Computed values

Formula  Space group  System  Functional  Average volume per atom [A^3/atom]
VNi5Cu2  I4/mmm, no. 139  -1.2% biaxial strain parallel to (001)  GGA-PBEsol  10.7
TiGaBr6  R-3, no. 148  -  r²SCAN  26.9
Sr2Pt4Ga3Al  P-4m2  +2% uniaxial strain along [001]  PET-MAD-S 1.6 (machine-learned potential)  19.9
Mg4IrPtAl2  P-6m2  -  HSE  17.5
TiCu3  Pm-3m, no. 221  -  MACE-MPA-0 (machine-learned potential)  13.3
Co2Pd2Ni3  C2/m, no. 12  -  EAM (force field)  12.3
SrScAgTe3  C2/m, no. 12  -  r²SCAN  30.3
ScNb4Fe5  P4/mmm, no. 123  -  MS-B86bl  14.4
TaAl2  Pnma, no. 62  -  HSE  16.0
CrPt4Au3  I4/mmm  -  MACE-MPA-0 (machine-learned potential)  16.3
BaSrZrTaO6  P4/nmm  -  PET-OMat-S (machine-learned potential)  14.3
Ge2CuS3  P-3m1, no. 164  -  LAK  18.3